First-principles data

r2SCAN predicts that Mg_In (site 3 of 4) in In3AsSb2 [P-4m2, No. 115] (1 in 12) has a substitution energy of 0.02 eV. PET-OMat-S (machine-learned potential) gives Pb_In (site 2 of 2) in In4GaAlN6 [R3, No. 146] (1 in 8) a substitution energy of 1.73 eV. AM05 predicts that Al_Si in Mg3Si2 [P4/mbm, No. 127] (1 in 16) (remark: doubtful: it includes the strain energy of another functional's geometry) has a substitution energy of 0.51 eV. SOGGA gives Pt_Pd (site 3 of 3) in Pd5Sn [C2/m, No. 12] (1 in 30) a substitution energy of 0.16 eV. HSE06 gives Au substituting for Hg (site 3 of 3) in Hg3Zn5S6Se2 [P3m1] (1 in 9) (remark: doubtful: it includes the strain energy of another functional's geometry) a substitution energy of 1.06 eV. r2SCAN gives P substituting for S in Ag2Al2SSe3 [C2] (1 in 4) a substitution energy of 1.98 eV. r²SCAN+D3(BJ) gives Ga_Mo in wolframite-type MgMoO4 [P2/c, No. 13] (1 in 4) (remark: doubtful: it includes the strain energy of another functional's geometry) a substitution energy of 7.37 eV. r²SCAN+SOC predicts that Al_Zn (site 2 of 2) in ZrPd5Zn4 [P4/mmm, No. 123] (1 in 16) (remark: doubtful: it includes the strain energy of another functional's geometry) has a substitution energy of -0.64 eV. r²SCAN+D3(BJ) predicts that Cl_Se in Sb2S2Se [R3m, No. 160] (1 in 7) has a substitution energy of -0.17 eV. LDA predicts that P substituting for S (site 4 of 4) in Pb6S4SeTe [Cm] (1 in 12) (remark: doubtful: it includes the strain energy of another functional's geometry) has a substitution energy of 2.17 eV. SevenNet-l3i5 (machine-learned potential) gives Ga substituting for Pt in CoPt3 [Pm-3m] (1 in 24) a substitution energy of -0.92 eV. LDA gives Si substituting for P (next to 1 B) in GaBPSb [Cm] (1 in 6) (remark: doubtful: it includes the strain energy of another functional's geometry) a substitution energy of 1.00 eV.